First-principles data

HSE06 predicts that Cd16Al2Mg3Te21 [Cm] (dopants on mutually distant sites) has a calculated widest gap near the Fermi level of 1.172 eV and a calculated gap between filled and empty levels of 0.000 eV.
PET-MAD-S 1.6 (machine-learned potential) gives HgCd2S2Te [Imm2] a shear modulus (Hill average) of 14.18 GPa, a Young's modulus (Hill average) of 38.89 GPa, a Poisson's ratio (Hill average) of 0.371, a longitudinal speed of sound in a polycrystal of 3.398 km/s, a transverse speed of sound in a polycrystal of 1.539 km/s and an elastic Debye temperature of 169.1 K.
r²SCAN gives a neutral vacant Se site (site 2 of 2) in Cd3SSeTe [Pm] (supercell of 24 atoms) a calculated widest gap near the Fermi level of 1.177 eV and a calculated gap between filled and empty levels of 1.177 eV.
PBEsol gives the (0 1 0) facet of Bi2Rh2Sr [P21/m] (film 9.5 angstroms in thickness) a work function of 3.87 eV.
r²SCAN gives Ga2ZnZr [P4/mmm] an elastic constant C33 of 227.0 GPa, an elastic constant C44 of 69.68 GPa, a Poisson's ratio (Hill average) of 0.232, a longitudinal speed of sound in a polycrystal of 5.348 km/s, a transverse speed of sound in a polycrystal of 3.160 km/s and an elastic Debye temperature of 409.4 K.
MACE-MPA-0 (machine-learned potential) predicts that a neutral O vacancy (next to 3 In and 2 Sc) in ScIn2GaO6 [Cm] (30-atom cell, from the pure elements) has a defect formation energy of 4.81 eV.
vdW-DF2 predicts that W-site vanadium in WTi2Cr2C5 [R-3m] (site fraction 1/4) (remark: doubtful: it includes the strain energy of another functional's geometry) has a substitution energy of -1.29 eV.
PET-OMAD-S (machine-learned potential) gives W4NbTa [P-1] a volume of 16.3 Å³/atom.
r²SCAN predicts that Ge-site Si in GaV4Ge [P4/mmm] (site fraction 1/4) has a lattice constant a of 3.148 Å, a lattice constant c of 8.176 Å, a mean distance from the doped site to its 10 nearest neighbours of 2.608 Å and a change in volume per atom of -0.583 %.
r²SCAN predicts that the (10-10) facet of Zn3Au2PdZr3 [P-62m] (film 6.4 angstroms in thickness) has a density of states within about 0.2 eV of the Fermi level of 0.884 states/eV per atom.
r²SCAN gives a neutral Ge interstitial in WPt2Ge3 [Pmc21] (24-atom cell) a density of states within about 0.4 eV of the Fermi level of 0.305 states/eV per atom.
AM05 gives rocksalt zinc oxide a calculated widest gap near the Fermi level of 0.874 eV and a calculated gap between filled and empty levels of 0.874 eV. Experimentally, ZnO (phase not stated) has a band gap of 3.37 eV (intrinsic ZnO).